We ran DFT-r2SCAN on Cl6ScV (space group No. 162) (remark: doubtful: it includes the strain energy of another functional's geometry) and found that its E_f is -1.96 eV per atom.
We ran DFT-PBE on DyIn3Ni (space group No. 221) and found that its E_f is -0.30 eV per atom.
We ran DFT-PBE on FeGeSn (space group No. 46) (ferromagnetic) (remark: doubtful: it includes the strain energy of another functional's geometry) and found that its E_f is 0.02 eV per atom.
We ran DFT-r2SCAN on W3MoSe6Te2 (space group Pm) (remark: doubtful: it includes the strain energy of another functional's geometry) and found that its E_f is -0.51 eV per atom.
When Ba2O6RuZr (space group No. 123) is calculated with DFT-PBE, the E_f is -2.54 eV per atom.
When Ga2NP (space group No. 156) is calculated with PET-OMAD-S (machine-learned potential), the E_f is -0.25 eV per atom.
We ran PET-MAD-S 1.6 (machine-learned potential) on ScCu4Al8 (space group I4/mmm) and found that its E_f is -0.30 eV per atom.
When B5CMg3 (space group No. 38) is calculated with SevenNet-0 (machine-learned potential), the E_f is -0.16 eV per atom.
When CoIrSi (space group No. 6) is calculated with DFT-PBEsol, the E_f is -0.52 eV per atom.
We ran optB88-vdW on FeB-type hafnium monosilicide (remark: doubtful: it includes the strain energy of another functional's geometry) and found that its E_f is -0.73 eV per atom. As measured, HfSi (Pnma) has a formation enthalpy of -34 kcal/mol (298 K, listed as formation energy).
We ran MACE-MPA-0+D3(BJ) (machine-learned potential) on BaO6SnTi2 (space group No. 107) (remark: doubtful: it relaxed to a cell whose proportions differ from the given one's by over 8%) and found that its E_f is -2.91 eV per atom.
We ran DFT-PBEsol on LuS2 (space group No. 129) and found that its E_f is -1.68 eV per atom.
When NBT (space group No. 146) is calculated with DFT-PBE, the E_f is -2.44 eV per atom.
When Bi2Zn3 (space group No. 224) is calculated with SevenNet-l3i5 (machine-learned potential), the E_f is 0.19 eV per atom.
When BeBi2Ge (space group No. 156) is calculated with DFT-PBEsol, the E_f is 0.30 eV per atom.
When rhombohedral Sb2Se3 (space group R-3m) is calculated with r²SCAN+D3(BJ), the E_f is -0.28 eV per atom. As measured, Sb2Se3 (Pnma) has a formation enthalpy of -128.7 kJ/mol (298.15 K).
When Al4AsP2Sb (space group No. 111) is calculated with MACE-MPA-0+D3(BJ) (machine-learned potential), the E_f is -0.37 eV per atom.
When Mg3SeTe2 (space group No. 186) is calculated with DFT-PBE, the E_f is -0.98 eV per atom.
We ran vdW-DF-C09 on As2FeAlO6 (space group Pmm2) (remark: doubtful: it includes the strain energy of another functional's geometry) and found that its E_f is -1.50 eV per atom.
When F3HgPb (space group No. 161) is calculated with DFT-r2SCAN (remark: doubtful: it includes the strain energy of another functional's geometry), the E_f is -1.81 eV per atom.
We ran DFT-r2SCAN on NbO6PbSr2 (space group No. 87) and found that its E_f is -2.59 eV per atom.
We ran MACE-MPA-0 (machine-learned potential) on C4CrNbTa2V2 (space group No. 6) and found that its E_f is -0.46 eV per atom.
We ran rev-vdW-DF2 on HfN5NbTi3 (space group No. 107) (remark: doubtful: it includes the strain energy of another functional's geometry) and found that its E_f is -1.79 eV per atom.
We ran PET-MAD-S 1.6 (machine-learned potential) on AlGaIn2Sb4 (space group No. 160) and found that its E_f is -0.22 eV per atom.